With AM05, we obtain for Zr3GeO8 [I-42m] a calculated minimum direct band gap of 4.229 eV.